LaYCo [Immm] was studied in r2SCAN meta-GGA, where its density equals 5.84 g/cm³, its energy above competing phases equals 71 meV/atom, its cohesive energy equals 4.27 eV/atom and its states at Fermi level equals 0.70 per eV per atom.
V3(PO4)2 [P4332] was studied in r2SCAN+U, where its formation energy equals -2.44 eV/atom.